Simulation summary

PbCd2ZnF8 (lead cadmium zinc fluoride) (#10) | HSE06 | calculated band gap: 4.92 eV
alpha-Sn2P2O7 (P21/c) | HSE06 | calculated least direct gap: 4.55 eV | calculated band gap with spin-orbit coupling: 4.45 eV | calculated least direct gap with spin-orbit coupling: 4.52 eV